DFT results

Ge3N4 (P31c), manganese on the germanium site (Mn_Ge) | r²SCAN, against HSE06's band edges | defect's donor level, below the conduction-band bottom: 2.43 eV | defect's acceptor level, above the valence-band top: 2.22 eV | defect's deepest level, from the nearer band edge: 1.57 eV | peak of the defect's emission: 1.57 eV | defect's classical barrier to capture: 0.95 eV
RbAg3S2 (C2/m), hydrogen at an interstitial site (H_i) | r²SCAN, against HSE06's band edges | defect's donor level, below the conduction-band bottom: 0.11 eV | defect's deepest level, from the nearer band edge: 0.11 eV | defect's acceptor level, above the valence-band top: 1.04 eV | formation energy of interstitial H⁺ at the valence-band top: 0.47 eV
LuAlO3 perovskite, sulfur at an interstitial site (S_i) | r²SCAN, against HSE06's band edges | defect's donor level, below the conduction-band bottom: 5.03 eV | defect's acceptor level, above the valence-band top: 4.24 eV | defect's deepest level, from the nearer band edge: 3.51 eV
ZnAlAsSe (R3m), chlorine on the selenium site (Cl_Se) | r²SCAN, against HSE06's band edges | defect's donor level, below the conduction-band bottom: 0.06 eV | defect's acceptor level, above the valence-band top: 2.36 eV | defect's deepest level, from the nearer band edge: 0.06 eV
In2Se5 (C2/m), antimony on the selenium site (Sb_Se) | r²SCAN+rVV10, against HSE06's band edges | defect's donor level, below the conduction-band bottom: 0.67 eV | defect's deepest level, from the nearer band edge: 0.67 eV
FeGeSi30 (P1), interstitial Cd | r²SCAN, against HSE06's band edges | defect's donor level, below the conduction-band bottom: 0.53 eV | defect's deepest level, from the nearer band edge: 0.53 eV
MgGa2GeN4 (I-42m), interstitial Au | a hydrogen-like model (on r²SCAN's band mass) (remark: a hydrogen-like estimate) | defect's donor level, below the conduction-band bottom: 0.03 eV
ordered Mg0.8Cd0.2Se (P3m1), copper on the magnesium site (Cu_Mg) | r²SCAN+rVV10, against HSE06's band edges | defect's donor level, below the conduction-band bottom: 2.46 eV | defect's acceptor level, above the valence-band top: 0.96 eV | defect's deepest level, from the nearer band edge: 0.96 eV
Bi14WO24 (P1), titanium on the bismuth site (Ti_Bi) | r²SCAN, against HSE06's band edges | defect's donor level, below the conduction-band bottom: 0.67 eV | defect's acceptor level, above the valence-band top: 3.32 eV | defect's deepest level, from the nearer band edge: 0.67 eV | peak of the defect's emission: 2.21 eV | defect's classical barrier to capture: 1.34 eV
Ge4Se3S (Pmn21), Ga on Ge's site | r²SCAN, against HSE06's band edges | defect's donor level, below the conduction-band bottom: 1.04 eV | defect's deepest level, from the nearer band edge: 0.27 eV | defect's acceptor level, above the valence-band top: 0.27 eV | defect's classical barrier to capture: 2.15 eV | peak energy of the acceptor's emission: 0.82 eV
HP3-SiS2, chromium on the silicon site (Cr_Si) | r²SCAN, against HSE06's band edges | defect's donor level, below the conduction-band bottom: 3.41 eV | defect's acceptor level, above the valence-band top: 2.11 eV | defect's deepest level, from the nearer band edge: 2.09 eV
Cu2CdGeTe2Se2 (C2), interstitial Al | a hydrogen-like model (on r²SCAN+rVV10's band mass) (remark: a hydrogen-like estimate) | defect's donor level, below the conduction-band bottom: 0.01 eV | defect's deepest level, from the nearer band edge: 0.01 eV